Compound, Symmetry, Case, Theory, Result
CsLaPb₂O₆, P4/mmm, -, GGA-PBEsol, N(E) within ~0.2 eV of E_F 0.220 states/eV per atom
Fe₅Si, C2/m, ferromagnetic order, LDA, N(E) within ~0.2 eV of E_F 0.877 states/eV per atom; spin polarization near the Fermi level 22.02 %; maximum spin magnetic moment on a single atom 2.143 μB
Ta2NbIr3Al3, Amm2, -, TM, N(E) within ~0.2 eV of E_F 0.416 states/eV per atom
Fe₇Ge, I4/mmm, -, MS0, N(E) within ~0.2 eV of E_F 0.525 states/eV per atom; spin polarization near the Fermi level -9.11 %; maximum spin magnetic moment on a single atom 2.754 μB